Computed values

formula  space group  theory  result
KBiO₃ (potassium bismuthate)  No. 148  r²SCAN for the defects, against the other code's G0W0 band edges  p-type doping limit above G0W0's valence-band top 2.18 eV; n-type doping limit below G0W0's conduction-band bottom -1.33 eV
K₂Mg₅O₃₀Sb₆Sr₂TeTi₂  No. 146  r²SCAN+rVV10  net magnetic moment 0.0 μB per atom
RbLi2Sc3O6  P-3m1  r²SCAN+rVV10  shear modulus 70 GPa; Young's modulus 174 GPa
TaNb2O6  P42/mnm  GGA-PBEsol  shear modulus 102 GPa; Young's modulus 267 GPa
C₄Nb₃Ta₅  No. 11  r²SCAN  bulk modulus 260 GPa
FeMnSiV  No. 216  r²SCAN  shear modulus 174 GPa; Young's modulus 431 GPa
Co₁₅Ni₂Pb  No. 129  r²SCAN  largest atomic moment 2.01 μB; magnetisation 1.55 T; size of the spin polarisation at Fermi level 56 %; lead of parallel spins over the best other order 25 meV per magnetic atom
HoMg₂  No. 194  r²SCAN  elongation of the equilibrium shape 1.03; flatness of the equilibrium shape 1; share of the equilibrium shape on its main form of face 31 %; mean surface energy of the equilibrium shape 1.00 J/m²; sphericity of the equilibrium shape 0.98; share of the equilibrium shape on {0001} 4 %